DFT results

With r2SCAN+rVV10, we obtain for FO6STc (P2_1/c) an E_exf per unit area of 13.7 meV/Å², an energy of exfoliation of 27 meV per atom, a monolayer ionization energy of 9.04 eV and an electron affinity of an isolated layer of 5.55 eV.
Calculations on an aluminum-for-tin substitution in Cu2S3SeSnZn (P1) (in the growth that favours it most) with r2SCAN with HSE06 band edges yield a formation energy with the Fermi level at midgap of 0.37 eV.
With DFT-r2SCAN, we obtain for Cu2Sc2Zn3(010) surface (C2/m) (Cu2Sc2Zn3-terminated, with Cu2Sc2Zn3 beneath) a surface energy γ of 1.6 J/m^2.
With DFT-HSE06, we obtain for boron hopping between interstitial positions in zinc-blende indium monophosphide (1+ charge state) a three-dimensional migration energy of 0.92 eV.
With DFT-r2SCAN, we obtain for C2In3La9(0001) surface (P-3m1) (La3In-terminated, with C beneath) a shift of the outer La atoms toward the vacuum, relative to the slab midplane of 0.03 Å and a shift of the outer In atoms toward the vacuum, relative to the slab midplane of -0.21 Å.
With DFT-r2SCAN, we obtain for CuO8P2Sr2 (C2/m) an E_form of -2.7 eV per atom.
With r2SCAN with HSE06 band edges, we obtain for C on N's site in Zn2VN3 (Cmc21) (site 4a at 0 0.35 0.85) an emission bandwidth at room temperature for electron capture by a center of charge 0 of 0.30 eV.
With r2SCAN+U, we obtain for the (11-20) surface of NiSnO3 (nickel(II) stannate) (R3c) (O-terminated, with 2 O beneath) a sphere-integrated magnetic moment of the topmost nickel atoms of 1.65 μB.